formula, symmetry, theory, EFG tensor eigenvalue Vzz for H [×10²¹ V/m²], H-site field-gradient asymmetry parameter, abs(CQ) for H [MHz], highest zero-field quadrupole resonance frequency of the H nuclei [MHz]
BaScHO2, P3221, r2SCAN meta-GGA, 0.35, 0.05, 0.024, 0.018